Computed values

monoclinic P21/c ZrO₂ doped with 6.25% Sn on the cation sites, epitaxial constraint: polar phase (001), biaxial strain 0%, orientation of lowest energy for this phase, 1 SQS, Zr₃₀Sn₂O₆₄ by r2SCAN+rVV10 (remark: not checked against measurements) => relative energy with respect to the ferroelectric Pca2_1 film -24.8 meV per formula unit
polar Pca2₁ phase of ZrO₂ with 6.25 cat.% Ce, epitaxial constraint: polar phase (111), biaxial strain +1%, orientation of lowest energy for this phase, 1 SQS, Zr₃₀Ce₂O₆₄ by r²SCAN (remark: not checked against measurements) => relative energy with respect to the ferroelectric Pca2_1 film 0.0 meV per formula unit
antipolar orthorhombic (Pbca) Hf0.5Zr0.5O2 with Lu on 6.25% of the cation sites and compensating vacancies on 1.56% of the O sites, clamped to the polar phase's (111) plane at 0% biaxial strain, in its own lowest orientation, one quasi-random Hf15Zr15Lu2O63 cell by DFT-LDA (remark: not checked against measurements) => relative energy with respect to the ferroelectric Pca2_1 film -12.6 meV per formula unit
Ba-doped polar orthorhombic Hf₀.₅Zr₀.₅O₂ (Pca2₁) with Ba on 3.12% of cation sites and charge-compensating vacancies on 1.56% of O sites, epitaxial constraint: polar phase (111), biaxial strain +2%, orientation of lowest energy for this phase, 1 SQS, Zr₁₆Hf₁₅BaO₆₃ by DFT-LDA (remark: not checked against measurements) => relative energy with respect to the ferroelectric Pca2_1 film 0.0 meV per formula unit
oxygen-deficient HfO₂ in the antipolar Pbca phase, with 1.56% of oxygen sites empty and no charge compensation, sharing the in-plane lattice of the polar phase's (001) film at 0% biaxial strain, in the orientation where its own energy is lowest, Hf₃₂O₆₃ computational cell by DFT-LDA (remark: not checked against measurements) => relative energy with respect to the ferroelectric Pca2_1 film -19.0 meV per formula unit
P42/nmc-phase Hf₀.₅Zr₀.₅O₂ whose cation sites are 3.12% Sr and whose O sites are 1.56% vacant, the vacancies compensating the dopant, epitaxial constraint: polar phase (111), biaxial strain -2%, orientation of lowest energy for this phase, 1 SQS, Zr₁₆Hf₁₅SrO₆₃ by r2SCAN+rVV10 (remark: this method missed its lab check; the tetragonal cell is distorted, and is tetragonal only on average) => relative energy with respect to the ferroelectric Pca2_1 film 14.2 meV per formula unit
orthorhombic ZrO₂ (space group Pbca, antipolar), film constrained in plane to the (011) net of the polar phase, biaxially strained by +3%, in its own energetically favored orientation by r²SCAN (remark: not checked against measurements) => relative energy with respect to the ferroelectric Pca2_1 film 17.7 meV per formula unit
polar orthorhombic (Pca21) Hf0.5Zr0.5O2 with Ca on 6.25% of the cation sites and compensating vacancies on 3.12% of the O sites, clamped to the polar phase's (001) plane at +2% biaxial strain, in its own lowest orientation, one quasi-random Hf15Zr15Ca2O62 cell by r2SCAN+rVV10 (remark: not checked against measurements) => relative energy with respect to the ferroelectric Pca2_1 film -18.1 meV per formula unit
P42/nmc-phase ZrO₂ whose cation sites are 6.25% La and whose O sites are 1.56% vacant, the vacancies compensating the dopant, epitaxial constraint: polar phase (111), biaxial strain 0%, orientation of lowest energy for this phase, 1 SQS, Zr₃₀La₂O₆₃ by HSE06 on r2SCAN+rVV10 geometries (remark: the same calculation in r2SCAN+rVV10 missed its lab check) => relative energy with respect to the ferroelectric Pca2_1 film 5.2 meV per formula unit
monoclinic (P21/c) ZrO2 with Ba on 6.25% of the cation sites and compensating vacancies on 3.12% of the O sites, clamped to the polar phase's (001) plane at -2% biaxial strain, in its own lowest orientation, one quasi-random Zr30Ba2O62 cell by HSE06 on r2SCAN+rVV10 geometries (remark: not checked against measurements) => relative energy with respect to the ferroelectric Pca2_1 film -23.4 meV per formula unit
P21/c Hf₀.₅Zr₀.₅O₂ with 3.12% of the cations replaced by Zn, charge-balanced by O vacancies at 1.56% site concentration, epitaxial constraint: polar phase (001), biaxial strain 0%, orientation of lowest energy for this phase, 1 SQS, Zr₁₆Hf₁₅ZnO₆₃ by r²SCAN (remark: not checked against measurements) => relative energy with respect to the ferroelectric Pca2_1 film -45.7 meV per formula unit